Computed values

CsRbSe (space group P42/mmc) | DFT (PBEsol) | Debye temperature Θ_D from the average sound velocity: 117.0 K
rhombohedral ordered Cd0.6Zn0.4Se0.4Te0.6 (space group R3m, #160) | DFT (PBEsol) | Debye temperature Θ_D from the average sound velocity: 192.3 K
SrGaAlSe4 (space group P4/nbm) | HSE06 hybrid DFT | Debye temperature Θ_D from the average sound velocity: 231.8 K
SrCa3Au4Sb4 (space group Fmm2) | PET-OMAD-S (machine-learned potential) | Debye temperature Θ_D from the average sound velocity: 203.4 K
Ca2ZnSn (space group P4/mmm) | HSE06 hybrid DFT | Debye temperature Θ_D from the average sound velocity: 263.1 K
rhombohedral NaAg2AlCl6 (space group R3, #146) | DFT (PBEsol) | Debye temperature Θ_D from the average sound velocity: 197.8 K
cubic MnRhTe (space group F-43m, #216) | r2SCAN meta-GGA | Debye temperature Θ_D from the average sound velocity: 236.3 K
Na2LiH3I2ClBr3 (space group P1) | r2SCAN meta-GGA | Debye temperature Θ_D from the average sound velocity: 96.20 K
orthorhombic Zr2HgN (space group Cmcm, #63) | DFT (PBEsol) | Debye temperature Θ_D from the average sound velocity: 345.0 K
PbCrF6 (space group R-3) | DFT (PBEsol) | Debye temperature Θ_D from the average sound velocity: 186.6 K
tetragonal ordered KAl0.5In0.5Te2 (space group I-42m, #121) | BEEF-vdW | Debye temperature Θ_D from the average sound velocity: 160.9 K
Mg3Mn2HgS6 (space group P3m1) | DFT (PBEsol) (remark: not the ground state) | Debye temperature Θ_D from the average sound velocity: 252.2 K
Ir2RhPt (space group I-4m2) | DFT (PBEsol) | Debye temperature Θ_D from the average sound velocity: 422.3 K
tetragonal Sr2TeH2 (space group I4/mmm, #139) | DFT (PBEsol) | Debye temperature Θ_D from the average sound velocity: 268.8 K
orthorhombic Ca2Al2S5 (space group Ima2, #46) | DFT (PBEsol) | Debye temperature Θ_D from the average sound velocity: 396.8 K
rhombohedral ordered GeS0.25Se0.25Te0.5 (space group R3m, #160) | rev-vdW-DF2 | Debye temperature Θ_D from the average sound velocity: 227.8 K
rhombohedral Lu2Al2GaN5 (space group R-3m, #166) | HSE06 hybrid DFT | Debye temperature Θ_D from the average sound velocity: 555.4 K
monoclinic ZrSnSi2CGe3 (space group Cm, #8) | DFT (PBEsol) | Debye temperature Θ_D from the average sound velocity: 336.4 K
Mg2Hg3Zn3S8 (space group P3m1) | DFT (PBEsol) | Debye temperature Θ_D from the average sound velocity: 235.1 K
orthorhombic Y2HfNiCu2Al3 (space group Amm2, #38) | DFT (PBEsol) | Debye temperature Θ_D from the average sound velocity: 314.9 K
hexagonal FrLuO2 (space group P63/mmc, #194) | HSE06 hybrid DFT | Debye temperature Θ_D from the average sound velocity: 271.7 K
rhombohedral CsSnP (space group R3m, #160) | DFT (PBEsol) | Debye temperature Θ_D from the average sound velocity: 200.3 K
tetragonal CdHfN2 (space group I41/amd, #141) | SG4 | Debye temperature Θ_D from the average sound velocity: 425.9 K
rhombohedral BaNi2Cd (space group R-3m, #166) | DFT (PBEsol) | Debye temperature Θ_D from the average sound velocity: 216.7 K